NbTiGeSi3 [C2] by DFT-HSE06 -> volume per atom 14.6 Å³ per atom
InGa3AsSb3 [R3m] by r2SCAN+SOC -> volume per atom 28.9 Å³ per atom